rutile iridium dioxide, (101) slab, 10.3 Å film | hybrid DFT (HSE06) | DOS within ~0.2 eV of E_F 0.352 states/eV per atom
AgMoZr6 [C2/m], (100) slab, 11.6 Å film | hybrid DFT (HSE06) | DOS within ~0.2 eV of E_F 0.725 states/eV per atom
Ni3CaSb2 [C2/m], (100) slab, 7.1 Å film | DFT (LDA) | DOS within ~0.2 eV of E_F 0.848 states/eV per atom
CoTeS [P3m1], isolated sheet, 1 layer | rVV10 | DOS within ~0.2 eV of E_F 0.500 states/eV per atom
PdTeI [P4_2/mmc], (001) slab, 11.2 Å film | DFT (LDA) | DOS within ~0.2 eV of E_F 0.309 states/eV per atom
Mo2TaTi2 [R-3m], (0001) slab, 4.6 Å film | SCAN+rVV10 | DOS within ~0.2 eV of E_F 0.951 states/eV per atom
In2PdSc [C2/m], (110) slab, 11.2 Å film | vdW-DF2 | DOS within ~0.2 eV of E_F 0.765 states/eV per atom
scandium digermanide [Cmcm] | r²SCAN+SOC | DOS within ~0.2 eV of E_F 0.378 states/eV per atom
LaBa3O4 [I4/mmm] | hybrid DFT (HSE06) | DOS within ~0.2 eV of E_F 0.204 states/eV per atom
PtMo4Ta5 [P4/mmm], (101) slab, 6.3 Å film | optB88-vdW (remark: doubtful) | DOS within ~0.2 eV of E_F 0.880 states/eV per atom
Mg2B [C2/m] | rMS-RPBEl | DOS within ~0.2 eV of E_F 0.306 states/eV per atom
Ga2Co2Y [P4/nmm] | hybrid DFT (HSE06) | DOS within ~0.2 eV of E_F 0.437 states/eV per atom
Pt2Rh2Ti3 [C2/m], (001) slab, 18.8 Å film | SG4 | DOS within ~0.2 eV of E_F 0.826 states/eV per atom
Rh3Ta [P6_3/mmc], (10-10) slab, 9.5 Å film | r²SCAN+rVV10 (remark: doubtful) | DOS within ~0.2 eV of E_F 0.747 states/eV per atom
Ni4MgP2 [R-3m], (11-20) slab, 3.8 Å film | DFT-PBEsol | DOS within ~0.2 eV of E_F 0.580 states/eV per atom
Ni3GeSi [P-6m2], (11-20) slab, 7.6 Å film | DFT (r2SCAN) | DOS within ~0.2 eV of E_F 0.501 states/eV per atom